Simulation summary

When a freestanding sheet of ordered GeS0.5Se0.5 (both in-plane lattice constants changed by +2%) is calculated with DFT-LDA (remark: without LO-TO splitting), the highest zone-center phonon frequency is 318 cm⁻¹. We ran HSE06@PBE on In2Ga3YN6 (#156) (+0.75% isotropic strain within the (0001) plane) and found that its theoretical smallest direct gap is 1.567 eV. We ran DFT (PBEsol) on CuIn2GeO6 (P-6m2) (+1.2% biaxial strain in the (0001) plane) and found that its volume is 11.8 Å³ per atom. When zinc manganite (ZnMn2O4) (#74) ((001) plane strained biaxially by +1%, remaining dimensions unchanged) is calculated with DFT-LDA, the largest spin moment on one atom is 4.511 μB. We ran SevenNet-l3i5 (machine-learned potential) on NiCu (#194) and found that its volume is 11.2 Å³ per atom. We ran MACE-MPA-0 (machine-learned potential) on TaMoO4 (#14) (shear strain of +3.38% between the [001] and [010] directions) and found that its energy relative to the unstrained cell is 4.264 meV/atom and its shear stress is 3.527 GPa. We ran SevenNet-l3i5 (machine-learned potential) on LaYAl2O6 (I-42m) and found that its lowest optical phonon at the zone centre (negative if imaginary) is -129.5 cm⁻¹. We ran DFT (PBEsol) on CoAg (Pm-3m) (remark: without LO-TO splitting) and found that its highest zone-center phonon frequency is 227 cm⁻¹. When Ba2YBiO6 (#225) (constrained to the Ba2YNbO6 lattice) is calculated with PET-OMAD-S (machine-learned potential), the shear modulus (Hill average) is 78.68 GPa, the Young's modulus (Hill average) is 201.3 GPa, the elastic constant C11 is 303.5 GPa, the elastic constant C12 is 76.61 GPa, the elastic constant C44 is 61.36 GPa and the Poisson's ratio (Hill average) is 0.280. When Na2CdGeO4 (Pmm2) is calculated with MACE-MPA-0 (machine-learned potential), the formation energy is -1.48 eV per atom. When KScSTe (#160) (under uniaxial strain of +1.5% in the [11-20] direction) is calculated with DFT (PBE), the energy relative to the unstrained cell is 1.113 meV/atom and the uniaxial stress, positive in tension is 0.888 GPa. When ordered Ge2.5Si0.5N4 (#166) (+3% isotropic strain within the (0001) plane) is calculated with HSE06@PBE, the theoretical smallest direct gap is 2.546 eV.